Simulation summary

HSE06+SOC gives As1 Ni1 Ta1 (space group Pnma, orthorhombic) a ni at room temperature of 6.5e+19 per cm³, a ni at 600 K of 1.3e+20 per cm³ and a ni at 900 K of 2.4e+20 per cm³.
HSE06+SOC gives N3 Sr2 W1 (space group P-1, triclinic) a ni at 900 K of 1.1e+16 per cm³.
HSE06+SOC gives PdS2 (space group C2/m) a ni at 600 K of 3.3e+16 per cm³ and a ni at 900 K of 1e+18 per cm³.
r²SCAN+SOC gives Ag3 Bi3 Se8 Sn1 (space group R-3m, rhombohedral) (remark: The undoped crystal's own electrons and holes change the coefficient by 10 μV/K or more up to 10¹⁹ per cm³ at 300 K, up to 10²⁰ at 600 K and up to 10²⁰ at 900 K, and the second set's often at heavier doping and lower temperature too. Those values hang on the gap, and on giving electrons and holes the same relaxation time. r2SCAN usually makes a gap too narrow. HSE06 gives these bands a gap of 0.45 eV) a ni at room temperature of 3e+18 per cm³, a ni at 600 K of 2e+19 per cm³ and a ni at 900 K of 5.7e+19 per cm³.
r²SCAN+SOC gives Se4 Sn1 Sr3 (space group Pmm2, orthorhombic) (remark: The undoped crystal's own electrons and holes change the coefficient by 10 μV/K or more up to 10¹⁸ per cm³ at 900 K, and the second set's often at heavier doping and lower temperature too. Those values hang on the gap, and on giving electrons and holes the same relaxation time. r2SCAN usually makes a gap too narrow. HSE06 gives these bands a gap of 0.98 eV) a ni at 600 K of 9e+15 per cm³ and a ni at 900 K of 2.3e+17 per cm³.
HSE06+SOC predicts that trigonal Se (space group P3121) has a ni at 900 K of 8.5e+15 per cm³.
HSE06+SOC predicts that ordered CdTe0.25Se0.75 (space group P-43m, cubic) has a ni at 900 K of 1.2e+16 per cm³.
HSE06+SOC predicts that As1 In1 Te1 Zn1 (space group R3m, rhombohedral) has a ni at 600 K of 2.9e+15 per cm³ and a ni at 900 K of 8.2e+16 per cm³.
r²SCAN+SOC predicts that PbSe (space group Cmcm) (remark: The undoped crystal's own electrons and holes change the coefficient by 10 μV/K or more up to 10¹⁹ per cm³ at 900 K, and the second set's often at heavier doping and lower temperature too. Those values hang on the gap, and on giving electrons and holes the same relaxation time. r2SCAN usually makes a gap too narrow. HSE06 gives these bands a gap of 0.88 eV) has a ni at 600 K of 5.5e+16 per cm³ and a ni at 900 K of 1.4e+18 per cm³.
HSE06+SOC predicts that ScInS2 (space group R-3m) has a ni at 600 K of 1.8e+16 per cm³ and a ni at 900 K of 4.6e+17 per cm³.
r²SCAN+SOC gives brownmillerite Sr2In2O5 a ni at 900 K of 5.9e+15 per cm³.
HSE06+SOC gives Bi2 Se5 Sn2 (space group P-3m1, trigonal) a ni at room temperature of 5.4e+17 per cm³, a ni at 600 K of 9e+18 per cm³ and a ni at 900 K of 3.3e+19 per cm³.
r²SCAN+SOC gives TmRh3C (space group Pm-3m) (remark: The undoped crystal's own electrons and holes change the coefficient by 10 μV/K or more up to 10²⁰ per cm³ at 300 K, up to 10²¹ at 600 K and up to 10²¹ at 900 K, and the second set's often at heavier doping and lower temperature too. Those values, of which some even have their sign reversed, hang on the overlap, and on giving electrons and holes the same relaxation time. r2SCAN can close a real gap. In the DFT code and without spin-orbit coupling, HSE06 gives these bands no gap) a ni at room temperature of 4.8e+20 per cm³, a ni at 600 K of 5.3e+20 per cm³ and a ni at 900 K of 7e+20 per cm³.
r²SCAN+SOC gives Cu1 Nd1 O1 Te1 (space group P4/nmm, tetragonal) a ni at 900 K of 2.3e+16 per cm³.
r²SCAN+SOC gives wurtzite indium phosphide a ni at 600 K of 1.9e+14 per cm³ and a ni at 900 K of 1.6e+16 per cm³.
r²SCAN+SOC predicts that Ga2 Ru1 (space group Fddd, orthorhombic) (remark: The undoped crystal's own electrons and holes change the coefficient by 10 μV/K or more up to 10¹⁹ per cm³ at 600 K and up to 10¹⁹ at 900 K, and the second set's often at heavier doping and lower temperature too. Those values hang on the gap, and on giving electrons and holes the same relaxation time. HSE06 gives these bands a gap of 0.59 eV) has a ni at room temperature of 1.2e+17 per cm³, a ni at 600 K of 4.2e+18 per cm³ and a ni at 900 K of 1.8e+19 per cm³.
r²SCAN+SOC gives WC-type niobium nitride (remark: The undoped crystal's own electrons and holes change the coefficient by 10 μV/K or more up to 10²⁰ per cm³ at 300 K, up to 10²¹ at 600 K and up to 10²¹ at 900 K, and the second set's often at heavier doping and lower temperature too. Those values hang on the overlap, and on giving electrons and holes the same relaxation time. r2SCAN can close a real gap. HSE06 gives these bands no gap) a ni at room temperature of 3.6e+20 per cm³, a ni at 600 K of 4.2e+20 per cm³ and a ni at 900 K of 5.2e+20 per cm³.
HSE06+SOC gives Nb2 Pd1 S5 (space group C2/m, monoclinic) a ni at room temperature of 3.6e+20 per cm³, a ni at 600 K of 4.2e+20 per cm³ and a ni at 900 K of 5.2e+20 per cm³.
HSE06+SOC predicts that P2 Sr1 (space group P21/c, monoclinic) has a ni at 900 K of 1.4e+16 per cm³.
HSE06+SOC gives Ag2 S3 Sn1 Te1 Zn1 (space group Cm, monoclinic) a ni at 600 K of 6.8e+15 per cm³ and a ni at 900 K of 2.4e+17 per cm³.
HSE06 hybrid DFT gives L12 HoAl3 a ni at room temperature of 5.6e+21 per cm³, a ni at 600 K of 5.6e+21 per cm³ and a ni at 900 K of 5.6e+21 per cm³.
r²SCAN+SOC predicts that D022 niobium trialuminide (space group I4/mmm, tetragonal) (remark: The undoped crystal's own electrons and holes change the coefficient by 10 μV/K or more up to 10²¹ per cm³ at 300 K, up to 10²¹ at 600 K and up to 10²¹ at 900 K, and the second set's often at heavier doping and lower temperature too. Those values hang on the overlap, and on giving electrons and holes the same relaxation time. HSE06 gives these bands no gap) has a ni at room temperature of 3.4e+20 per cm³, a ni at 600 K of 4.1e+20 per cm³ and a ni at 900 K of 4.9e+20 per cm³.
r²SCAN+SOC gives As1 Ba1 Cu1 (space group P63/mmc, hexagonal) (remark: The undoped crystal's own electrons and holes change the coefficient by 10 μV/K or more up to 10²⁰ per cm³ at 300 K, up to 10²⁰ at 600 K and up to 10²⁰ at 900 K, and the second set's often at heavier doping and lower temperature too. Those values, of which some even have their sign reversed, hang on the overlap, and on giving electrons and holes the same relaxation time. r2SCAN can close a real gap. HSE06 gives these bands a gap of 0.10 eV) a ni at room temperature of 9.2e+19 per cm³, a ni at 600 K of 1.2e+20 per cm³ and a ni at 900 K of 1.7e+20 per cm³.
HSE06+SOC gives ordered SbTe0.5S2.5 (space group Cmcm, orthorhombic) a ni at room temperature of 9.4e+13 per cm³, a ni at 600 K of 1.8e+17 per cm³ and a ni at 900 K of 3e+18 per cm³.